{"formula": "Ni8Cu", "sg": "I4/mmm, no. 139", "case": "(110)-oriented surface, 15.6 Å thick film", "xc": "PBEsol", "average DOS within approximately ±0.2 eV of the Fermi level [states/eV per atom]": 1.692, "spin polarization around the Fermi energy [%]": -78.26, "max. atomic spin moment m_s [μ_B]": 0.729}
{"formula": "ordered In0.2Al0.8As0.6Sb0.4", "sg": "Imm2, no. 44", "xc": "MACE-MPA-0 (machine-learned potential)", "V/N [Å^3/atom]": 27.0}
{"formula": "Ta2Pd4Au3", "sg": "C2/m", "case": "(001) surface, 16.3 Å film", "xc": "MS1", "remark": "doubtful: it includes the strain energy of another functional's geometry", "surface energy σ [J/m^2]": 1.77}
{"formula": "NbPt12Al3", "sg": "P4/mmm", "case": "neutral Al vacancy (site 2 of 2), 32-atom cell, from the pure elements", "xc": "PBEsol", "defect formation enthalpy ΔH_f [eV]": 3.58}